First-principles data

ZrGeSe3S [Cmc2_1] was studied in HSE06+SOC, where its intrinsic S at 600 K equals 97 uV/K.
the a-Al2O3/GaSb interface was studied in DFT-r2SCAN (remark: a learned potential made the glass; this method failed its lab check), where its gate dielectric density equals 3.015 g/cm^3 and its electronic dielectric constant of the gate insulator equals 2.713.